First-principles data

crystal & space group & case & method & mean linear thermal expansion coefficient from 300 to 1200 K by molecular dynamics with a universal interatomic potential [10⁻⁶/K] & axial CTE anisotropy α_max − α_min (300–1200 K, universal MLIP MD) [10⁻⁶/K] \\
\hline
NiAlGe & F-43m, cubic & temperature: 1200 & PET-MAD & 13.3 & 0.0 \\
Na2BeO2 & Ibam, orthorhombic & temperature: 1200 & PET-MAD & 30.2 & 16.1 \\